According to r2SCAN, cleavage through a sheet of Cr on Cu sites in the (100) plane of Cu in Fm-3m (3.92 Cr per nm² or 1 per 4 primitive cells of the plane, neutral cell, cut between atomic planes 1.79 Å apart) (remark: not checked against measurements) has a change in unrelaxed cleavage energy per Cr atom with respect to the pristine crystal of -0.02 eV, a critical cleavage stress σc for rigid separation of 23.1 GPa and a relative change in peak traction with respect to the pure crystal of -1.8 %.

At the PBEsol on rescaled r2SCAN geometries level, brittle cleavage along a (111) sheet of Cr solutes occupying Rh lattice sites in rhodium (Rh) in Fm-3m (Cr coverage 4.0 atoms nm⁻² or 1 per 4 primitive 1×1 cells, no net cell charge, cleavage through a 2.19 Å interlayer gap) (remark: not checked against measurements) shows a change in unrelaxed cleavage energy per Cr atom with respect to the pristine crystal of 0.34 eV, a peak cohesive stress in unrelaxed cleavage, approximated by the stress at r2SCAN's peak-stress opening of 38.3 GPa and a relative change in cohesive strength vs. the pure crystal (estimated at the r2SCAN peak-stress separation) of 1.2 %.